Simulation summary

According to r2SCAN+rVV10, a surface Cu atom (bonded to 8 Cu, and to F of the adsorbate; 0.1 Å above the adsorbate-free surface's top heavy atom; one of 4 alike) beside reacted XeF2 (split into Xe (on Cu) and 2 × F (on Cu)) on clean Cu(100) (coverage 0.99 × 10¹⁴ cm⁻²) (remark: other products may be lower) has a shortest bond length Cu-Cu of 2.47 Å, a longest bond length Cu-Cu of 2.67 Å and a bond length Cu-F (to the adsorbate) of 1.95 Å.